DFT results

sodium lutetium sulfide (NaLuS2) in R-3m was studied in PBE, where its bulk elastic modulus equals 48 GPa.